Simulation summary

trigonal MgZnO2 [P3m1, #156], +3% uniaxial strain along [0001]; HSE06@PBE; calculated bandgap 3.50 eV; vs experiment: Mg0.5Zn0.5O (alloy): band gap = 4.5 eV (film, metastable solid solution)
ZnS [P63/mmc]; PW91; calculated bandgap 0.38 eV; vs experiment: ZnS (zinc blende, F-43m): band gap = 3.7 eV
ε-iron monosilicide, -4.5% uniaxial strain along [111], other dimensions held; HSEsol (remark: doubtful: the step to a band edge, which was taken from another method's bands, may not hold here); calculated bandgap 1.21 eV; vs experiment: unstrained FeSi (B20 (ε), P213): band gap = 0.05 eV
rhombohedral K4ZnP2 [R-3m, #166]; PBE; calculated bandgap 1.06 eV